| Crystal | System | Theory | Wiberg bond index (WBI) for the In-P bond to the departing group | IAO charge on the central In atom [e] | IAO atomic charge on the departing P atom [e] |
|---|---|---|---|---|---|
| second TS in the In-P bond-breaking reaction of the InP model cluster In(OH)2(H2O)-PH2 with OH⁻(aq) | 4 further explicit waters, etchant at 1 mol/L, hydrolysis; at this point: H transfer | ωB97M-V/SMD//B3LYP-D4 | 0.03 | 1.56 | -0.45 |